Computed values

clean Si(100)-p(2×2) buckled-dimer surface after addition of 3.4 Br atoms per nm², recoil ejection of SiBr from the surface, SiBr recoiling as a unit along the outward normal, bound to the surface by 3 Si–Si bonds, its Si initially 2.08 Å below the uppermost atom, 1.18 nm² supercell at 0 K
functional: r2SCAN molecular dynamics
remark: not checked against measurements
outward kinetic energy left to the SiBr once it has escaped (estimated after a recoil of 17.28 eV): 7.79 eV
outward kinetic energy left to the SiBr once it has escaped (estimated after a recoil of 21.51 eV): 13.30 eV